First-principles data

Crystal; Case; Method; Remark; ΔETS (vs. separated reactants) [eV]; Reaction barrier from the adsorbed state [eV]; Inhibitor-induced shift in transition-state energy (inhibited minus uninhibited surface, each at its best site) [eV]
amorphous SiO2 with 4.1 OH per nm²; "reaction O-H* + HfCl4 → O-HfCl3* + HCl at a full inhibitor layer of 2,2,6,6-tetramethyl-3,5-heptanedione (enol) (bound by Hthd + OH* → C11H19O2* + H2O; 1.4 per nm²), 1.45 nm² cell"; optB88-vdW//r2SCAN+rVV10; "not checked against measurements; a higher saddle may lie on the way; an unconfirmed saddle; one patch of a glass that a learned potential made; the reference layer relaxed to a lower form; the slab has a lower form"; -0.45; 0.65; 0.24